Simulation summary

B2 TiRu [Pm-3m] by r2SCAN+D3(BJ)-ATM+SOC -> near-Fermi-level density of states (DOS, window half-width ≈ 0.4 eV) 0.249 states/eV per atom
Ru6 Si1 V5 [Cmmm, orthorhombic], neutral vacant vanadium site (next to 8 Ru and 6 V), cell size N_atoms = 36 by r2SCAN+SOC -> near-Fermi-level density of states (DOS, window half-width ≈ 0.4 eV) 0.868 states/eV per atom